crystal	symmetry	case	functional	result
quartz-type boron arsenate (10-12) surface	P3121	outermost layer O, subsurface O and BAsO4	DFT (r2SCAN)	surface relaxation Δz of the outer O atoms (relative to the slab center, outward positive) 0.22 Å
BiMg2O2(PO4)	Cmcm	(110) face, outermost layer MgO, subsurface 2 O	DFT (r2SCAN)	surface relaxation Δz of the outer O atoms (relative to the slab center, outward positive) 0.34 Å; surface relaxation Δz of the outer Mg atoms (relative to the slab center, outward positive) -0.18 Å
La3FeSiS7 (10-10) surface	P63	outermost layer a half-occupied layer of Fe, subsurface S	DFT (r2SCAN)	surface relaxation Δz of the outer Fe atoms (relative to the slab center, outward positive) -0.67 Å
In (indium)	I4/mmm	(101) face, outermost layer In, subsurface In	DFT (r2SCAN)	surface relaxation Δz of the outer In atoms (relative to the slab center, outward positive) 0.02 Å
Heusler Cu2ZrIn (100) surface	-	outermost layer a half-occupied layer of Cu, subsurface ZrIn	DFT (r2SCAN)	surface relaxation Δz of the outer Cu atoms (relative to the slab center, outward positive) -0.22 Å
paracostibite cobalt antimony sulfide (001) surface	-	outermost layer Sb, subsurface Co	DFT (r2SCAN)	surface relaxation Δz of the outer Sb atoms (relative to the slab center, outward positive) -0.09 Å
Tm3Os	Pnma	(001) surface, ending in Os over Tm	DFT (r2SCAN)	surface relaxation Δz of the outer Os atoms (relative to the slab center, outward positive) -0.66 Å
Ag2Ti2P2S11 (001) surface	Pnma	outermost layer 2 S, subsurface 2 Ag	r²SCAN+rVV10	surface relaxation Δz of the outer S atoms (relative to the slab center, outward positive) 0.03 Å
CaIrGe3	I4mm	(100) surface, ending in CaIrGe3 over CaIrGe3	DFT (r2SCAN)	surface relaxation Δz of the outer Ir atoms (relative to the slab center, outward positive) -0.17 Å; surface relaxation Δz of the outer Ca atoms (relative to the slab center, outward positive) -0.31 Å
RbCuO (001) surface	I4/mmm	outermost layer RbCuO, subsurface RbCuO	DFT (r2SCAN)	surface relaxation Δz of the outer O atoms (relative to the slab center, outward positive) -0.09 Å; surface relaxation Δz of the outer Rb atoms (relative to the slab center, outward positive) -0.02 Å; surface relaxation Δz of the outer Cu atoms (relative to the slab center, outward positive) -0.06 Å
cubic lanthanum oxide (201) surface	Ia-3	outermost layer La, subsurface La and 2 O	DFT (r2SCAN)	surface relaxation Δz of the outer La atoms (relative to the slab center, outward positive) -0.15 Å
HgCdS2 (11-20) surface	R3m	outermost layer HgCdS2, subsurface HgCdS2	r²SCAN+rVV10	surface relaxation Δz of the outer Cd atoms (relative to the slab center, outward positive) -0.52 Å; surface relaxation Δz of the outer Hg atoms (relative to the slab center, outward positive) -0.51 Å
Na2Cu2Si4O11 (001) surface	P-1	outermost layer O, subsurface Cu	DFT (r2SCAN)	surface relaxation Δz of the outer O atoms (relative to the slab center, outward positive) 0.15 Å
CdZnS2 (110) surface	Pmc21	outermost layer CdZnS2, subsurface CdZnS2	DFT (r2SCAN)	surface relaxation Δz of the outer Zn atoms (relative to the slab center, outward positive) -0.58 Å; surface relaxation Δz of the outer Cd atoms (relative to the slab center, outward positive) -0.46 Å
CuPt-ordered InGaP2	R3m	(11-20) surface, ending in InGaP2 over InGaP2	DFT (r2SCAN)	surface relaxation Δz of the outer Ga atoms (relative to the slab center, outward positive) -0.54 Å; surface relaxation Δz of the outer In atoms (relative to the slab center, outward positive) -0.31 Å
In2MoO6 (110) surface	P42/mnm	outermost layer O, subsurface 2 O	DFT (r2SCAN)	surface relaxation Δz of the outer O atoms (relative to the slab center, outward positive) 0.08 Å
YRhGe2	Immm	(001) surface, ending in half a plane of Y over 2 Ge	DFT (r2SCAN)	surface relaxation Δz of the outer Y atoms (relative to the slab center, outward positive) -0.40 Å
Heusler ScNi2Sn (111) surface	Fm-3m	outermost layer a half-occupied layer of Sc, subsurface Ni	DFT (r2SCAN)	surface relaxation Δz of the outer Sc atoms (relative to the slab center, outward positive) -0.14 Å
Mg(OH)F	Pnma	(100) surface, ending in F over Mg	DFT (r2SCAN)	surface relaxation Δz of the outer F atoms (relative to the slab center, outward positive) -0.06 Å
HfZrO4 (HZO)	P-1	(1-11) face, outermost layer O, subsurface O and O	DFT (r2SCAN)	surface relaxation Δz of the outer O atoms (relative to the slab center, outward positive) -0.01 Å
Mn3Ir (0001) surface	P63/mmc	outermost layer Mn3Ir, subsurface Mn3Ir	DFT (r2SCAN)	surface relaxation Δz of the outer Ir atoms (relative to the slab center, outward positive) -0.12 Å
IOF3 (iodosyl trifluoride)	P212121	(010) face, outermost layer F, subsurface F, I and O	r²SCAN+rVV10	surface relaxation Δz of the outer F atoms (relative to the slab center, outward positive) -0.01 Å
Ta2PdS6 (20-1) surface	C2/m	outermost layer S, subsurface 2 S	r²SCAN+rVV10	surface relaxation Δz of the outer S atoms (relative to the slab center, outward positive) 0.02 Å
UCu4Ag	F-43m	(110) surface, ending in half a plane of Cu over UCu2Ag	DFT (r2SCAN)	surface relaxation Δz of the outer Cu atoms (relative to the slab center, outward positive) -0.19 Å
Sc2ZrO (10-10) surface	P63/mmc	outermost layer Zr (out of Sc2Zr), subsurface 2 Sc (out of Sc2Zr) and 2 O	DFT (r2SCAN)	surface relaxation Δz of the outer Zr atoms (relative to the slab center, outward positive) -0.05 Å
As2Se2S	R-3m	(0001) surface, ending in Se over As	r²SCAN+rVV10	surface relaxation Δz of the outer Se atoms (relative to the slab center, outward positive) 0.01 Å
SrMgAu2Ga (001) surface	I-4m2	outermost layer a half-occupied layer of Sr, subsurface Au	DFT (r2SCAN)	surface relaxation Δz of the outer Sr atoms (relative to the slab center, outward positive) -0.31 Å
CaFe2O4-type calcium gallate (001) surface	-	outermost layer O, subsurface O and 2 Ga	DFT (r2SCAN)	surface relaxation Δz of the outer O atoms (relative to the slab center, outward positive) 0.03 Å
Cr2(CN2)3 (chromium carbodiimide)	R-3c	(01-12) face, outermost layer N, subsurface C	DFT (r2SCAN)	surface relaxation Δz of the outer N atoms (relative to the slab center, outward positive) -0.15 Å
Ru2Si	Pnma	(100) surface, ending in Si over Ru	DFT (r2SCAN)	surface relaxation Δz of the outer Si atoms (relative to the slab center, outward positive) -0.29 Å
NdZn2 (101) surface	Imma	outermost layer 2 Zn, subsurface Nd	DFT (r2SCAN)	surface relaxation Δz of the outer Zn atoms (relative to the slab center, outward positive) -0.09 Å
Mg4MnTe4Se	I-4	(110) surface, ending in half a plane of Mn over Te	r²SCAN+rVV10	surface relaxation Δz of the outer Mn atoms (relative to the slab center, outward positive) -2.60 Å